First-principles data

CoRh<sub>4</sub>Ru<sub>3</sub> (space group Amm2) by SevenNet-l3i5 (machine-learned potential) -> bulk elastic modulus 258 GPa
Al<sub>2</sub>Ni<sub>2</sub>PtCu (space group Amm2) by PET-OMat-S (machine-learned potential) -> bulk elastic modulus 162 GPa
Pd<sub>8</sub>PtLi<sub>3</sub> (space group R-3m) by r²SCAN -> bulk elastic modulus 118 GPa
Mn<sub>2</sub>LaGeSi (space group I4mm) by PET-OMat-S (machine-learned potential) -> bulk elastic modulus 101 GPa
GaAg<sub>7</sub> (space group Pmmm) by r²SCAN -> bulk elastic modulus 101 GPa
TaMoW6 (space group Cmmm) by r²SCAN -> bulk elastic modulus 301 GPa
Cu<sub>4</sub>Au<sub>5</sub>Pd (space group Cmmm) by PET-OMat-S (machine-learned potential) -> bulk elastic modulus 141 GPa
RhIrMnV (space group Pmmm) by PET-OMat-S (machine-learned potential) -> bulk elastic modulus 205 GPa
GaCu<sub>2</sub>Mn (space group Fm-3m), initial space group: Fm-3m by MACE-MPA-0 (machine-learned potential) -> bulk elastic modulus 113 GPa
ordered In<sub>0.75</sub>Al<sub>0.25</sub>Sb<sub>0.5</sub>As<sub>0.5</sub> (space group P3m1) by PET-MAD-S 1.6 (machine-learned potential) -> bulk elastic modulus 51 GPa
CuPtIr<sub>2</sub> (space group P4/mmm) by rVV10 -> bulk elastic modulus 241 GPa
ordered Mg<sub>2</sub>PBr<sub>0.5</sub>Cl<sub>0.5</sub> (space group I-4) by MACE-MPA-0 (machine-learned potential) -> bulk elastic modulus 28 GPa
Co<sub>4</sub>Pt<sub>3</sub>Fe<sub>4</sub>Mn (space group Pmmm) by MACE-MPA-0 (machine-learned potential) -> bulk elastic modulus 177 GPa
ordered MnP<sub>0.25</sub>As<sub>0.75</sub> (space group Pm) by MACE-MPA-0 (machine-learned potential) -> bulk elastic modulus 96 GPa
Sr2MoO5 (space group C2) by CHGNet 0.3.0 (machine-learned potential) -> bulk elastic modulus 50 GPa
SnZnSe<sub>3</sub> (space group R-3) by GGA-PBEsol -> bulk elastic modulus 32 GPa
Pb<sub>6</sub>SSe<sub>3</sub>Te<sub>2</sub> (space group P3m1) by PET-OMAD-S (machine-learned potential) -> bulk elastic modulus 47 GPa
Nb5W4 (space group P-3m1) by PET-OMat-S (machine-learned potential) -> bulk elastic modulus 218 GPa
CaCu4Sb12 (space group Im-3) by PET-OMat-S (machine-learned potential) -> bulk elastic modulus 59 GPa
NiPtMoV (space group Pmmm) by MACE-MPA-0 (machine-learned potential) -> bulk elastic modulus 231 GPa
CuKCs<sub>4</sub>O<sub>2</sub>Se (space group P4/mmm) by GGA-PBEsol -> bulk elastic modulus 22 GPa
NiCo<sub>2</sub>TiSi<sub>5</sub> (space group P3m1) by GFN1-xTB (tight binding) -> bulk elastic modulus 103 GPa
cubic double perovskite NbAlSr<sub>2</sub>O<sub>6</sub> by SevenNet-l3i5 (machine-learned potential) -> bulk elastic modulus 167 GPa
Pb2MgSi2O7 (space group P-421m) by SevenNet-0 (machine-learned potential) -> bulk elastic modulus 65 GPa
RuPt4NiSi4 (space group Amm2), on the lattice of RuPt4NiGe4 by r²SCAN -> bulk elastic modulus 143 GPa
GdYSb2 (space group R-3m) by PET-OMat-S (machine-learned potential) -> bulk elastic modulus 55 GPa
CaKClBr<sub>2</sub> (space group Cmcm) by PET-MAD-S 1.6 (machine-learned potential) -> bulk elastic modulus 22 GPa
zeta-Ta<sub>4</sub>C<sub>3</sub> (space group R-3m) by SevenNet-l3i5 (machine-learned potential) -> bulk elastic modulus 277 GPa
Cd<sub>3</sub>Sn<sub>2</sub>STe<sub>4</sub> (space group C2/m) by SevenNet-l3i5 (machine-learned potential) -> bulk elastic modulus 24 GPa
ordered Cd<sub>0.6</sub>Hg<sub>0.4</sub>S<sub>0.6</sub>Te<sub>0.4</sub> (space group I-4m2) by PET-OMAD-S (machine-learned potential) -> bulk elastic modulus 50 GPa
Al<sub>3</sub>AgNi<sub>8</sub> (space group P-6m2) by PET-OMat-S (machine-learned potential) -> bulk elastic modulus 164 GPa
AlGa2N2P (space group Imm2) by GGA-PBEsol -> bulk elastic modulus 140 GPa